Computed values

Within r2SCAN, In2Cu2Pd2TiHf(001) (P-4m2) (top layer PdCu, then HfIn) is found to have a WF of 4.41 eV. Within r2SCAN, Bi2TiZr6(11-20) (P-62m) (top layer Zr, then 2 Zr) is found to have a WF of 3.38 eV. Within r2SCAN, AgPtMg2Ba(101) (I4mm) (top layer half a plane of Ba, then Mg) is found to have a WF of 2.33 eV. CuPtNiHf(001) (I-4m2) (top layer HfCu, then NiPt) was studied in r2SCAN, where its WF equals 4.21 eV. Al12FeMn(011) (Amm2) (top layer Al, then 2 Al, 2 Al, Al and Fe) was studied in r2SCAN, where its WF equals 4.16 eV. The (112) surface plane of ytterbium nickel borocarbide (YbNi2B2C) (I4/mmm) (top layer B, then YbNi2C) was studied in r2SCAN, where its WF equals 4.18 eV. Within r2SCAN, the (100) surface of YHfRh2 (P4/mmm) (ending in half a plane of Rh over YHf) is found to have a WF of 3.74 eV. Within r2SCAN, ordered Zr1.5Ti0.5Bi(011) (Immm) (top layer half a plane of Bi, then Ti) is found to have a WF of 3.97 eV. Cu3Y5(100) (P4/mmm) (top layer Y3Cu, then Y2Cu2) was studied in r2SCAN, where its WF equals 3.35 eV. Within r2SCAN, GaZn6Ca2(0001) (P-3m1) (top layer half a plane of Ga, then Ca) is found to have a WF of 2.49 eV. Within r2SCAN, Zn2MgCa5(001) (I4/mcm) (top layer 2 Ca, then CaZn2) is found to have a WF of 2.74 eV. Zn2PtSc(021) (Pmmn) (top layer PtZn, then ScZn) was studied in r2SCAN, where its WF equals 4.15 eV.